DFT results

formula & space group & system & method & remark & initial-state term of ΔE$_{B}$(As 3d) (defective minus perfect crystal) [eV] \\
\hline
zinc-blende GaAs & F-43m, no. 216 & Mg-As pair (Mg$_{\mathrm{Ga}}$–As$_{\mathrm{Ga}}$), charge +1, atom: As with 4 As at 2.44 to 2.49 Å, part of the defect & r2SCAN ΔSCF & such values missed their lab check; one k-point can split like atoms by about 0.3 eV & 2.41 \\